Simulation summary

α-cristobalite SiO2(101) with 4.9 single silanols per nm², band of the Hf-O stretch of O bonded to C and Hf (mixed with the skeletal bend at O bonded to C and Hf; rock of CH3 bonded to C; the higher in wavenumber of 2 such; one mode per cell) at the reacting site after the step O-H* + Hf(OEt)4 → O-Hf(OEt)3* + EtOH, 1.6 nm² cell by rev-vdW-DF2 (remark: the product may have lower forms) → mean bond distance of the stretching bonds 1.999 Å
a regular Si atom (as a self-trapping site) near the interface of Si4O5N2 on Si(001), 1.8 Å into the amorphous Si4O5N2 from interface 1, at a site bonded to 4 N by HSE06 (remark: one site in one model) → net spin polarization N↑ − N↓ in charge state 0 0.00 Bohr magnetons
single W atom adsorbed on Cu(111) at a biaxial strain of −3% by r2SCAN+rVV10 (remark: not checked against measurements) → lowest hopping diffusion barrier 0.024 eV
interstitial Ni in amorphous La2Hf2O7, total charge 0, sample mean over the set of cells by PBEsol on r2SCAN geometries (remark: not checked against measurements; a learned potential made the glass) → migration barrier over 10 Å from the lowest-energy site 1.47 eV
β-Si3N4(0001) with 6.0 NH2 and 6.0 NH per nm², band of the scissor of NH2 bonded to Si (3 modes per cell) at the reacting site after the step N-H* + HfBr4 → N-HfBr3* + HBr, 1.5 nm² cell by PBEsol (remark: such values missed their lab check in r2SCAN+rVV10; the product may have lower forms) → mean harmonic wavenumber weighted by IR intensity 1494 cm⁻¹
polar orthorhombic (Pca21) HfO2 with Y on 12.5% of the cation sites and compensating vacancies on 3.12% of the O sites, with the dopants clustered on neighbouring sites, stress-free, Hf28Y4O62 cell, uniform polarization reversal through the tetragonal structure by HSE06 on r2SCAN+rVV10 geometries (remark: not checked against measurements) → ferroelectric switching barrier 30.1 meV per formula unit
surface reaction MoOCl4_ads → MoCl4_ads + O_ads on Mo(110) with 5.3 × 10¹⁴ cm⁻² of preadsorbed CO, slab cell with a surface area of 1.12 nm² by harmonic transition-state theory on optB88-vdW//rev-vdW-DF2 (remark: the same calculation in rev-vdW-DF2 missed its lab check on clean surfaces' barriers; the saddle has no imaginary mode on a rigid slab; the layer rearranges into a higher form than its reference, and a lower one may exist; any barrier to entering the layer is left out; may be too fast, as any rise to the separated fragments isn't counted; further bonds break past the saddle) → common logarithm of the reaction probability per surface collision from the gas phase at 300 °C, layer blocking not included 0.0
gaseous W(vtms)(CO)4, name: tetracarbonyl(vinyltrimethylsilane)tungsten by r2SCAN-D4//ωB97X-D3(BJ) (remark: not checked against measurements) → vertical ionization energy 7.56 eV, adiabatic ionization energy (rearranged cation) 7.41 eV, EA_v 0.63 eV, AEA with rearrangement upon electron attachment 1.82 eV, VDE (rearranged anion) 2.38 eV
diamond cubic silicon (Fd-3m), Na interstitial neighboring a substitutional Zn atom, charge 0, spin 1/2, about Cs symmetry, nucleus: Zn with 4 Si at 2.29 to 2.71 Å and 1 Na at 2.50 Å, part of the defect, 2.71 Å from the atom with the most spin by r2SCAN on HSE06 geometries (remark: probably depends on the cell's size) → eQV_zz/h (⁶⁷Zn) 37.1 MHz, Voronoi spin population of the atom 0.080 electrons
bare anatase TiO2(101), reaction SiCl4 → SiCl3* + Cl* (dissociative adsorption), 1.16 nm² cell by r2SCAN+rVV10 (remark: this method missed its lab check on barriers; a barrierless path may exist) → Ea (from the adsorbed state) 0.29 eV, transition state energy ETS referenced to the non-interacting reactants -0.38 eV, activation barrier for the reverse reaction 1.25 eV, largest energy rise from any state to any later state along the reaction coordinate 0.29 eV
HfO2:(Ba,Ta) in the polar Pca2₁ phase, on 6.25% and 12.5% of cation sites respectively, σ = 0, Hf26Ta4Ba2O64 SQS (one configuration), homogeneous P reversal through Pbcm, O anions traversing the metal planes by r2SCAN+rVV10 → mean anion shift relative to the cation sublattice 0.657 Å, Z* of an anion averaged over its travel -2.08 e
surface reaction Ir(CH2CHCH2)(CO)3_ads → Ir(CH2CHCH)(CO)3_ads + H_ads on Ir(111) with 3.1 × 10¹⁴ cm⁻² of preadsorbed CH2CHCH2, slab cell with a surface area of 1.61 nm² by rev-vdW-DF2 (remark: this method missed its lab check on clean surfaces' barriers; a bond is so stretched that an adsorbate may be little more than its pieces; a ligand is bound by another atom than usual; the barrier may be far too high, as the path may not begin at the reactant's lowest pose) → activation energy (Ea) relative to the adsorbed reactant state 0.80 eV